Calculated properties

Crystal, Symmetry, System, Method, Remark, Result
homogeneous gas reaction in which ScH₂Br and AlH₃ swap ligands to yield ScH₃ and AlH₂Br, -, -, ωB97X-D3(BJ), -, reaction entropy at 298 K and 1 bar -1.2 J/(mol K); zero-point contribution to the reaction enthalpy -2.2 kJ/mol
baddeleyite-type hafnia, -, "V_{O}-Y_{Hf} pair, lowest formation energy configuration for each q", DFT (r2SCAN), not checked against measurements, "lowest principal value of the elastic dipole (positive if it expands the crystal) (charge -1, Fermi level at the valence band top) 2.4 eV; middle principal value of the elastic dipole (positive if it expands the crystal) (charge -1, Fermi level at the valence band top) 5.6 eV; highest principal value of the elastic dipole (positive if it expands the crystal) (charge -1, Fermi level at the valence band top) 11.2 eV"
product complex of the vapor-phase ligand redistribution WH₂Cl₄ + AlH₃ → WH₃Cl₃ + AlH₂Cl, -, in the singlet electronic state, PBE0-D3(BJ)//ωB97X-D3(BJ), not checked against measurements, enthalpy at 298 K relative to the separated reactants -234.5 kJ/mol
zinc oxide (ZnO), -, "Te_{O} center, μ_tot(q = +1) = 1 μB, μ_tot(q = 0) = 0 μB", r2SCAN + one-dimensional multiphonon theory with HSE06 coupling, "other routes probably dominate; such values missed their lab check badly, and real capture can be far faster", direct multiphonon capture cross-section at 300 K (electron capture at charge +1) 3.7e-18 cm²
α-cristobalite SiO₂(101) slab bearing 4.9 single silanols (≡Si-OH) per square nanometer of surface, -, "band of the free O-H stretch of hydrogen-bonded OH2 bonded to Mg (one mode per cell) at the reacting site before the step Mg-O-H* + Hf(NMe2)4 → Mg-O-Hf(NMe2)3* + HNMe2 (earlier: MgCp2 binds at O-H and loses Cp as CpH, then H2O replaces the grafted group's Cp with OH, releasing CpH), A_cell = 1.6 nm²", DFT (PBEsol), "other bonds also changed, which the equation doesn't show", mean length of the stretching bonds 0.970 Å
Si₂Cl₆* → 2 SiCl₃* step on the Si-terminated TaSi₂(101̄2) surface at a precoverage of 2.6 N(CH₃)₂ per nm², -, lateral cell area: 1.53 nm², harmonic transition-state theory on RPBE//rev-vdW-DF2, "a lower path, on which other bonds change too, may exist; only an estimate, as no saddle converged; may be too fast, as any rise to the separated fragments isn't counted; the reactant is unbound in this method, so this means little", log10 of the forward rate constant in s⁻¹ (200 °C) -7.5; log10 of the forward rate constant in s⁻¹ (300 °C) -3.9; log10 of the forward rate constant in s⁻¹ (400 °C) -1.4
gaseous Ga(OMe)3, -, name: trimethoxogallium, G0W0@ωB97X-D3(BJ)//ωB97X-D3(BJ), not checked against measurements, "binding energy of occupied level 8 (counted from the highest, with levels of like energy grouped) 15.9 eV; binding energy of occupied level 9 (counted from the highest, with levels of like energy grouped) 17.0 eV; binding energy of occupied level 10 (counted from the highest, with levels of like energy grouped) 21.9 eV; binding energy of occupied level 11 (counted from the highest, with levels of like energy grouped) 22.1 eV; binding energy of occupied level 12 (counted from the highest, with levels of like energy grouped) 26.7 eV; binding energy of occupied level 13 (counted from the highest, with levels of like energy grouped) 30.6 eV"
gallium nitride (GaN), -, "V_{N}-Ge_{Ga} pair, N↑ − N↓ equivalent to 0 μB at q = +2 and 1 μB at q = +1, higher-lying local minimum at q = +1", DD-r2SCAN, the pair isn't bound at some charges, transition level above valence band (+2/+1) 2.44 eV; transition level below conduction band (+2/+1) 1.25 eV
Sc-terminated ScSi(010) with one Si atom 0.4 Å below the surface replaced by Zr, -, "c shortest, b longest axis (c < a < b)", BEEF-vdW on rescaled rev-vdW-DF2 geometries, the same calculation in rev-vdW-DF2 missed its lab check on pure metals; not fully relaxed, "substitution energy (Zr taken from solid Zr, Si returned to solid Si) 2.97 eV"
the reaction HCOOH* → CHOH* + O* on Ir(111) precovered with 3.1 acac per nm², -, "1.61 nm² cell, acac: acetylacetonate", rev-vdW-DF2, "the layer has a lower arrangement that the search missed; counts from the reactant's rearranged layer; the top may be too high, as its layer is in a higher form than the reactant's; the search may have missed a lower arrangement of the layer", O-C distance in the transition state (breaking bond) 2.14 Å; magnitude of the transition state's imaginary frequency (rigid slab) 276 cm-1; net Bader charge on the adsorbate in the transition state -0.68 e; zero-point correction to the forward barrier -0.04 eV
rearranged form of amorphous Al2O3 with F, -, "one impact of a neutral 15 eV Ar atom, incident along the normal, aimed at a point 0.1 Å from the middle of the widest gap between the top atoms, on a line that passes 0.39 Å from Al 1.4 Å below the top and 1.55 Å from O 0.9 Å below the top, slab at 0 K, depths below the host's highest atom, negative above it", r2SCAN molecular dynamics, "one trajectory, not a mean; a learned potential made the glass", distance from the projectile to its nearest atom (at 71.8 fs) 2.81 Å; distance from the projectile to its nearest atom (at 92.3 fs) 3.36 Å; distance from the projectile to its nearest atom (at 114.8 fs) 3.63 Å
reaction Rh(EtCp)(cod)* → Rh(cyclo[CH2CH2CHCHCH2CHCHCH])(EtCp)* + H* on Rh(111) precovered with 5.7 CO per nm², -, "1.57 nm² cell, cod: 1,5-cyclooctadiene", harmonic transition-state theory on optB88-vdW//rev-vdW-DF2, "the same calculation in rev-vdW-DF2 missed its lab check on clean surfaces' barriers; the barrier may be too high, as the path starts above the reactants' lowest state; any barrier to entering the layer is left out; may be too fast, as any rise to the separated fragments isn't counted", "log10 of the reaction probability per collision from the gas (300 °C, if the layer doesn't block it) 0.0"
nitrided GeO₂/Ge(001), -, Ge atom (bonded to 1 F at 1.75 Å and 3 Ge at 2.40 to 2.44 Å; bonded to the added F; 1.1 Å into the Ge from the interface) at a Ge dangling bond (backed by three Ge) with added F (charge 0; 0.7 Å into the Ge from the interface) in a stack, r2SCAN ΔSCF on HSE06 geometries, atoms' shifts narrowly missed their lab check; one small model of the interface, core-level Ge 2p binding-energy shift (relative to the same atom without the defect) 0.63 eV
ZrSiO4, I41/amd, "Al on Si's site next to F on O's site, in its lowest form at each charge", hybrid DFT (HSE06), the supercell may bias an open shell's anisotropy; not checked against measurements, transition level above the valence band top at a hydrostatic volume change of -1.5% (0/-1) 6.267 eV; transition level above the valence band top at a hydrostatic volume change of +1.5% (0/-1) 6.049 eV; transition level above the valence band top at -2% biaxial strain in the (001) plane (0/-1) 6.364 eV; transition level above the valence band top at +2% biaxial strain in the (001) plane (0/-1) 5.956 eV; transition level above the valence band top at -1% strain under uniaxial stress along [100] in the most favourable orientation (0/-1) 6.218 eV; transition level above the valence band top at +1% strain under uniaxial stress along [100] in the most favourable orientation (0/-1) 6.121 eV
amorphous phase of In-Ga-Zn-O with 1:1:2 cation stoichiometry, -, "Zn atom (bonded to 3 O and 1 H; to 4 O without the defect; 1.87 Å from the defect) at an O vacancy holding one H (charge +1; as H on metal; the missing O was bonded to 1 Ga and 2 Zn; nearest metals Ga at 1.9 Å, Zn at 1.9 Å, Zn at 2.5 Å, Ga at 3.3 Å and Zn at 3.4 Å)", DFT (r2SCAN), "such values missed their lab check; a learned potential made the glass; the sign means little, as η is near 1", quadrupole coupling C_Q of ⁶⁷Zn 27.5 MHz; field-gradient asymmetry η 0.95
H/Ge(111) at a coverage of one H on every top-layer Ge atom, -, "etch step (*Ge)3Ge(NH2) + H2O(g) → (*Ge)2Ge(NH2)(OH) + *GeH (H2O breaking the Ge-Ge back bond), 1.25 nm² slab model", transition-state theory on RPBE//r2SCAN+rVV10, r2SCAN+rVV10 missed its lab check on barriers, "log10 of the rate of crossing the barrier in s⁻¹ (from the gas at 1 Torr, per free site, 25 °C) -36.2; log10 of the rate of crossing the barrier in s⁻¹ (from the gas at 1 Torr, per free site, 250 °C) -19.9; log10 of the rate of crossing the barrier in s⁻¹ (from the gas at 1 Torr, per free site, 600 °C) -11.1"